First-principles data

- CsKMnCl$_{4}$Br$_{2}$ in I$\bar{4}$m2: HSE net magnetization 0.33 Bohr magnetons per atom
- YNiAu$_{4}$ in F$\bar{4}$3m: r²SCAN N(E) within ~0.2 eV of E$_{F}$ 0.653 states/eV per atom
- PtB in I4/mmm, +5.4% [110]/[001] shear strain: HSE N(E) within ~0.2 eV of E$_{F}$ 0.073 states/eV per atom
- YNiLi in Pmma: HSE (remark: doubtful: it includes the strain energy of another functional's geometry) enthalpy of formation -0.20 eV/atom